Computed values

ordered In$_{0.5}$Al$_{0.5}$Se in R3m by DFT-PBEsol → formation energy from the elements -0.6 eV atom⁻¹
Ga4AlAs2Bi3 in Imm2 by DFT-PBEsol → formation energy from the elements -0.1 eV atom⁻¹